Task: estimate the RPBE ΔSCF on r²SCAN+rVV10 geometries result for a surface Ti atom (bonded to 5 N, and to N of the adsorbate; 0.1 Å below the adsorbate-free surface's top heavy atom) beside intact adsorbed Zr(NMe2)4 on bare TiN(100) (coverage 0.86 per nm²) (remark: its lab check passed, but had no case like this; its calibration, in a metal, may not carry over).
Answer: core-level Ti 2p3/2 binding energy (from the Fermi level, calibrated to one measured line) 454.65 eV

Q: What does r²SCAN ΔSCF on r²SCAN+rVV10 geometries give for a surface Ti atom (bonded to 8 Si, and to 2 C of the adsorbate; level with the adsorbate-free surface's top heavy atom) beside intact adsorbed thiophene on pristine (001) facet of C54-type TiSi2 (at a coverage of 0.64/nm²) (remark: its lab check passed, but had no case like this; the thin slab distorts; the surface is metastable, as it has a lower form; its calibration, in a metal, may not carry over)?
A: The core-level Ti 2p3/2 binding energy (from the Fermi level, calibrated to one measured line) is 453.80 eV.